Simulation summary

When the reaction Ru(CH2CHCHCH2)(CO)3* → Ru(CO)3* + CH2CHCHCH2* on Ru(0001) precovered with 7.5 CO per nm² (1.59 nm² cell) is calculated with harmonic transition-state theory on RPBE//rev-vdW-DF2 (remark: the saddle has no imaginary mode on a rigid slab; may be too fast, as any rise to the separated fragments isn't counted), the log₁₀ of the reaction probability per gas-surface collision at 300 °C, without blocking by the layer is -29.9. We ran r2SCAN+rVV10 on the reaction Ga(CH3)3(g) → Ga(CH3)2* + CH3* (dissociative adsorption; Ga(CH3)2 goes to the Sb atom and CH3 to the Ga atom) at two bonded surface atoms (bare Ga and bare Sb) on clean GaSb (110) (A = 1.58 nm² per surface cell) and found that its d_Ga-Sb (new bond, final state) is 2.62 Å and its d_C-Ga (new bond, final state) is 1.98 Å. When the vacancy–H complex (V$_{Ga}$–H$_{i}$) in ZB GaAs (most favourable atomic arrangement for each defect charge) is calculated with DD-r2SCAN (remark: the spin is unsure), the minimum principal component of the elastic dipole tensor for q = 0 (positive = expansive) is -4.1 eV, the intermediate eigenvalue of the elastic dipole tensor in charge state 0 (positive for lattice expansion) is -4.1 eV and the maximum eigenvalue of the elastic dipole tensor P$_{ij}$ for q = 0 (positive = expansive) is 1.0 eV. When the band of the antisymmetric N-C stretch of CH3 bonded to N (mixed with the rock of CH3 bonded to N; one mode per cell) at the reacting site after the step O-H* + SiMe2(NMe2)2 → O-SiMe2(NMe2)* + HNMe2 on α-cristobalite SiO2(101) with 4.9 single silanols per nm² (1.6 nm² cell) is calculated with DFT-PBEsol (remark: such values missed their lab check in r2SCAN+rVV10; the product may have lower forms), the harmonic frequency ω is 1137 cm⁻¹.